Q: What does LAK + Boltzmann transport with a constant mean free path give for La3Tl5 (space group Cmcm) (r2SCAN structure, axes b < a < c) (remark: not checked against measurements)?
A: The Δρ_⊥/ρ_0 (orbital, averaged over three axes, Bλ = 100 T·nm) is 4.7 %, the Δρ_⊥/ρ_0 (orbital, averaged over three axes, Bλ = 1000 T·nm) is 89 %, the orbital Δρ/ρ (B ∥ I, three-axis average, Bℓ = 100 T nm) is 1.9 % and the orbital Δρ/ρ (B ∥ I, three-axis average, Bℓ = 1000 T nm) is 26 %.

Task: estimate the HSE06 + Boltzmann transport with a constant mean free path result for Ba4Bi3 (space group I-43d) (relaxed using the r2SCAN functional) (remark: not checked against measurements; without dispersion, so weakly bound layers or chains may lie too far apart).
Answer: Δρ_⊥/ρ_0 (orbital, averaged over three axes, Bλ = 100 T·nm) 0.95 %, Δρ_⊥/ρ_0 (orbital, averaged over three axes, Bλ = 1000 T·nm) 18 %, orbital Δρ/ρ (B ∥ I, three-axis average, Bℓ = 100 T nm) 0.46 % and orbital Δρ/ρ (B ∥ I, three-axis average, Bℓ = 1000 T nm) 5.2 %

Task: estimate the r2SCAN + spin-orbit coupling + Boltzmann transport with a constant mean free path result for YIrGe (space group Pnma) (r2SCAN-optimized geometry with lattice parameters b < a < c) (remark: not checked against measurements).
Answer: Δρ_⊥/ρ_0 (orbital, averaged over three axes, Bλ = 100 T·nm) 0.98 %, Δρ_⊥/ρ_0 (orbital, averaged over three axes, Bλ = 1000 T·nm) 33 %, orbital Δρ/ρ (B ∥ I, three-axis average, Bℓ = 100 T nm) 0.30 % and orbital Δρ/ρ (B ∥ I, three-axis average, Bℓ = 1000 T nm) 9.4 %

Task: estimate the PBEsol + Boltzmann transport with a constant mean free path result for magnesium plumbide (space group Pnma) (r2SCAN-optimized geometry with lattice parameters b < a < c) (remark: not checked against measurements).
Answer: Δρ_⊥/ρ_0 (orbital, averaged over three axes, Bλ = 100 T·nm) 3.6 %, Δρ_⊥/ρ_0 (orbital, averaged over three axes, Bλ = 1000 T·nm) 73 %, orbital Δρ/ρ (B ∥ I, three-axis average, Bℓ = 100 T nm) 1.5 % and orbital Δρ/ρ (B ∥ I, three-axis average, Bℓ = 1000 T nm) 14 %